HSE06 gives a Li atom occupying a Ti lattice site (Li_{Ti}) in titanium trisulphide (TiS3) in P21/m, monoclinic (1 out of 8) (remark: doubtful: it includes the strain energy of another functional's geometry) a substitutional energy of 4.89 eV.
MS0 gives an O atom occupying a N lattice site (O_{N}) in Al2NP in Pmc21, orthorhombic (1 out of 16) (remark: doubtful: it includes the strain energy of another functional's geometry) a substitutional energy of -1.03 eV.